| formula | space group | case | functional | remark | result |
|---|---|---|---|---|---|
| ordered Hf₀.₅Zr₀.₅O₂ | Pc | point defect Ta_Hf, polar orthorhombic phase, Hf and Zr in alternate (001) planes, charge -2, spin 1/2, about C1 symmetry, nucleus: O with 1 Ta at 2.14 Å, 2 Zr at 2.19 to 2.23 Å and 1 Hf at 2.24 Å, 2.14 Å from the atom with the most spin | DD-PBE0 on HSE06 geometries | this charge is never the stable one | Fermi contact hyperfine coupling a_iso of ¹⁷O 1.02 MHz; ¹⁷O anisotropic hfi parameter (A∥ − a)/2 -3.02 MHz; ¹⁷O quadrupole coupling constant 1.74 MHz; net spin within the atom's Voronoi cell 0.029 electrons |
| interstitial H in amorphous In-Si oxide (In:Si = 5:1) | - | mean over samples | HSE06 | a learned potential made the glass; not checked against measurements; the RPA puts such levels lower in energy; some of its traps are shallow in r2SCAN, and may ionise in a larger cell | energy separation EC − ET for the +1/-1 transition between the lowest-energy sites of the two charge states -0.56 eV |
| amorphous 1:4:1 indium-gallium-zinc oxide | - | O atom (bonded to 2 Ga and 1 Zn; to 1 In, 2 Ga and 1 Zn without the defect; 3.63 Å from the defect) at an O vacancy (charge +2; the missing O was bonded to 2 Ga and 1 Zn; nearest metals Ga at 1.6 Å, Ga at 2.4 Å, Zn at 2.7 Å, Ga at 3.0 Å and Ga at 3.5 Å) | LAK on r2SCAN geometries | such values missed their lab check; a learned potential made the glass; includes a lasting rearrangement of the glass | electric quadrupole coupling constant C_Q of the O-17 nucleus 4.67 MHz |
| α-cristobalite SiO₂(101) slab bearing 4.9 single silanols (≡Si-OH) per square nanometer of surface | - | band of the O-H stretch of weakly hydrogen-bonded OH bonded to Si (2 modes per cell) at the reacting site before the step O-Ru(C5H5)* + HCOOH → O-Ru(O2CH)* + CpH (earlier: RuCp2 binds at O-H and loses Cp as CpH), 1.6 nm² per periodic cell | PBEsol | not checked against measurements; rough, from few k-points | sum of the two in-plane components of the infrared intensity per cell 1100 km/mol |
| polar Pca2_1 HfO₂(001) slab between the (110) faces of two molybdenum electrodes shorted together | - | 10 cation layers in the film, Mo (bcc, Im-3m) strained to the film's in-plane lattice, sharp-interface monodomain model, P defined with respect to cubic fluorite | PBEsol on r2SCAN+rVV10 geometries | the same calculation in r2SCAN+rVV10 missed its lab check; includes any change in the interface's bonding | Φn(P away from electrode) − Φn(P toward electrode) -0.42 eV |
| gaseous MgCp(OtBu) | - | name: (tert-butoxo)(cyclopentadienyl)magnesium | binary-encounter-Bethe (BEB) theory on Hartree-Fock orbitals with an ωB97M-V threshold | not checked against measurements | total EI cross section (70 eV) 25.9 Å²; total EI cross section (100 eV) 25.2 Å²; total EI cross section (200 eV) 19.9 Å²; total EI cross section (500 eV) 11.7 Å²; total EI cross section (1000 eV) 7.05 Å² |
| gas-phase reaction of Pt(CH₃)₂(cod) and AlH(CH₃)₂ yielding PtH(CH₃)(cod) and Al(CH₃)₃ | - | cod: 1,5-cyclooctadiene | r2SCAN-D4//ωB97X-D3(BJ) | not checked against measurements | reaction enthalpy ΔHr (298 K) -39.9 kJ/mol |
| gaseous Pt(MeCp)Me2(NH2) | - | name: amidodimethyl(methylcyclopentadienyl)platinum | G0W0@ωB97X-D3(BJ)//ωB97X-D3(BJ) | not checked against measurements | binding energy of occupied level 1, counted from the highest, with levels of like energy grouped 8.1 eV; binding energy of occupied level 2, counted from the highest, with levels of like energy grouped 8.4 eV; binding energy of occupied level 3, counted from the highest, with levels of like energy grouped 9.6 eV; binding energy of occupied level 4, counted from the highest, with levels of like energy grouped 10.1 eV; binding energy of occupied level 5, counted from the highest, with levels of like energy grouped 10.2 eV; binding energy of occupied level 6, counted from the highest, with levels of like energy grouped 11.2 eV |
| gaseous HfCp(OMe) | - | name: (cyclopentadienyl)(methoxo)hafnium | CCSD(T)//ωB97X-D3(BJ) | not checked against measurements | vertical ionization potential 6.23 eV; adiabatic ionisation energy 5.95 eV; electron affinity (vertical) 0.31 eV; adiabatic electron affinity 0.37 eV; E(neutral) − E(anion) at the anion's equilibrium geometry 0.40 eV |
| the gas-phase ligand exchange ReF6 + SiH(CH3)3 → ReHF5 + SiF(CH3)3 | - | - | ωB97M-V//ωB97X-D3(BJ) | not checked against measurements; part of the path wasn't followed, so the barrier may be higher; strong spin-orbit coupling is left out | H(TS) − H(separated reactants) at 298 K on the doublet (S = 1/2) surface 33.7 kJ/mol |
| sinoite (disilicon dinitride oxide) | - | point defect Bi_Si, energetically preferred configuration in each charge state | DD-r2SCAN | not checked against measurements | relaxation volume of the defect with charge +1, electron chemical potential at the VBM 9.0 Å³; charge-state +1 relaxation volume, Fermi level pinned to the conduction band edge 19.1 Å³; change in formation energy per unit tensile biaxial strain in the (001) plane for charge state +1 with the Fermi level at the valence band maximum -138 meV/%; dE^f/dε under [100] uniaxial tension, charge state +1, EF = EV -57 meV/% |
| Ru(tmm)(CO)3 adsorbed on Ru(10-15) precovered with 8.9 O per nm² | - | 1.69 nm² cell, tmm: trimethylenemethane | rev-vdW-DF2 | this method missed its lab check on clean surfaces; the layer rearranges into a higher form than its reference, and a lower one may exist; an adsorbed state may be short-lived; the layer has a lower arrangement that the search missed; the search may have missed a lower arrangement of the layer | binding energy to the surface (negative if bound) -2.91 eV |
| AlMe2(OiPr) adsorbed on fluorinated bixbyite In2O3(111), with 3.4 bridging F per nm² | - | non-dissociative adsorption, θ = 0.56 nm⁻² | ωB97M-V//r2SCAN+rVV10 | not checked against measurements; counts from the monomer, though the vapour can be largely dimers; at best metastable, as a reacted form is lower in r2SCAN+rVV10 | ΔE_ads (negative means binding) -2.97 eV |
| monoclinic HfO2 | P21/c | S on O's site next to Zr on Hf's site, charge 0, on the O site with 3 Hf at 2.04 to 2.14 Å | r²SCAN | such values missed their lab check | O 1s initial-state CLS (binding-energy scale, perfect-crystal reference) of one atom at a distance of 2.1 Å from the defect centre -0.04 eV; initial-state O 1s ΔBE referenced to the defect-free host (1 atom, distance to defect center 2.2 Å, algebraic minimum over 2 nonequivalent sites at that distance) -0.07 eV; O 1s BE shift vs. defect-free bulk in the initial-state approximation (single atom 2.2 Å from the defect centre, higher-valued of 2 environments at this distance) 0.07 eV; O 1s initial-state CLS (binding-energy scale, perfect-crystal reference) of one atom at a distance of 2.5 Å from the defect centre 0.14 eV; O 1s initial-state CLS (binding-energy scale, perfect-crystal reference) of one atom at a distance of 3.1 Å from the defect centre -0.15 eV; O 1s initial-state CLS (binding-energy scale, perfect-crystal reference) of one atom at a distance of 3.2 Å from the defect centre 0.11 eV |
| (2×1)-reconstructed Si(100) surface with each dimer atom capped by one F | - | surface Si atom (bonded to 3 Si, and to N of the adsorbate; 1.4 Å below the adsorbate-free surface's top heavy atom) beside reacted ZrCp(NMe2)3 (split into C9H17FN2Zr (with F from the slab, on F) and C2H6N (on Si)), at a coverage of 0.85/nm² | PBEsol ΔSCF on r2SCAN+rVV10 geometries | its lab check passed, but had no case like this; other products may be lower; less sure, as electrons probably drifted into a level that the hole pulls down | binding energy Eb of the silicon 2p3/2 level with respect to the vacuum level of the surface without adsorbates (calibrated to one measured line) 106.06 eV; EB(Si 2p3/2) − EB(substrate Si 2p3/2) 0.43 eV |
| cubic germanium | Fd3̄m | Hf substituting for Ge at the 90° Shockley partial, Burgers vector 1/6⟨112⟩, line along ⟨110⟩, glide plane (111), core structure: glide set, with the double-period reconstruction, one defect per 16.1 Å of line | r²SCAN | - | distance between Hf and its closest neighboring atom at the core, charge 0 2.55 Å; Löwdin atomic charge of Hf at the dislocation core (defect charge state 0) 0.76 e; separation between the most favourable binding site and the centre of the dislocation core in charge state 0 0.1 Å; percentage excess in Voronoi volume, in the pristine core, at its preferred site in charge state 0 2.6 % |
| reaction of H₃O⁺(aq) with the ZrO₂ model cluster Zr(OH)₃-OZr(OH)₃ that hydrolyzes the Zr–O bond | - | 1 extra explicit H2O, 1 M etchant, hydrolysis | ωB97M-V/C-PCM//B3LYP-D4 | this method missed its lab check; the change with temperature is unreliable; a structure keeps a stray imaginary mode; the metal has fewer neighbors than in many solids, so may react far more easily than its film; the metal may hold too few waters; with so few waters the barrier may be far off; ωB97M-V's barriers on metals are below measured ones; forms with a further bridge, which can be much lower, were left out | per-bond log10 TST rate (rate in s⁻¹) for 1 M etchant at T = 80 °C 1.7; per-bond log10 TST rate (rate in s⁻¹) for 1 M etchant at T = 160 °C 3.7 |
| reaction ZrBr₄* + H* → ZrBr₃* + HBr* on Si-terminated ZrSi₂(021) (axes c < a < b) | - | - | rev-vdW-DF2 | this method missed its lab check; the path's real top is probably higher; only an estimate, as no saddle converged | Ea relative to separately adsorbed reactants 2.12 eV |
| baddeleyite (zirconium dioxide) | - | nearest-neighbor C_O–Sr_Zr pair, charge +2, on the O site with 3 Zr at 2.05 to 2.16 Å, atom: C with 2 O at 1.31 to 1.32 Å and 2 Zr at 2.36 to 2.64 Å, part of the defect | r²SCAN | - | ground-state partial charge on carbon from Bader analysis 1.17 e |
| Ga₂O₃ with an amorphous structure | - | O atom (bonded to 3 Ga; 3.86 Å from the defect) at interstitial H (charge -1; as a hydroxyl; nearest metals Ga at 2.3 Å, Ga at 2.3 Å, Ga at 2.4 Å, Ga at 2.5 Å and Ga at 2.9 Å) | r²SCAN | such values missed their lab check; a learned potential made the glass; metals trap two of the electrons; includes a lasting rearrangement of the glass | electric quadrupole coupling constant C_Q of the O-17 nucleus 4.63 MHz; η (EFG) 0.54 |
| SiO₂ glass with six Si atoms per OH group (represented by Si₃₆O₇₅H₆) | - | reaction Si-O + HBr → Si-Br + H-O of one molecule with one Si-O bond, molecular precursor state at one 125° Si–O–Si bridge selected for a low transition state, bond to be broken 1.64 Å, 4 O on the attacked Si, 2 Si on the leaving O | r2SCAN+rVV10 | the glass is a bond-switching model | partial charge of the attacked silicon from Bader analysis 3.27 e; QTAIM charge of the leaving O atom -1.63 e; AIM charge on the bromine atom from the reactant molecule -0.15 e; AIM charge on the hydrogen atom being transferred 0.17 e |
| OH adlayer on the Al/Cu-terminated (001) surface of η2-CuAl (axis setting b < c < a) | - | slab cell with a surface area of 1.23 nm² | rev-vdW-DF2 | the surface itself rearranges; at best metastable in rev-vdW-DF2; lies above a mixture of thinner and denser layers in rev-vdW-DF2; may be far too high, as forms that rebuild the surface were set aside | work function Φ at 8.1 nm⁻² 5.16 eV; mean Bader charge per adsorbate at 8.1 per nm² -0.85 e; work function Φ at 12.2 nm⁻² 3.67 eV; mean Bader charge per adsorbate at 12.2 per nm² -0.84 e |
| adsorbate-free Ni(111) surface | - | ordered monolayer of C6H6O (R-OH → RO* + ½ H2, R = phenyl) | r2SCAN+rVV10 on rev-vdW-DF2 geometries | this kind of calculation missed its lab check; at one density or more, a ring has leant over, and binds through its carbons | grafting density giving the lowest per-molecule energy (of 3.21, 3.85 and 4.81) 3.85 molecules/nm² |
| argutite (germania) | - | nearest-neighbor Sb_Ge–V_Ge pair, energetically preferred configuration in each charge state | HSE06 | not checked against measurements | (2-/3-) defect level above the top of the valence band 1.77 eV; pressure derivative of the (-2/-3) level position above the valence-band maximum 9 meV/GPa; pressure dependence of the (-2/-3) level depth below EC, d(EC − ET)/dP 44 meV/GPa |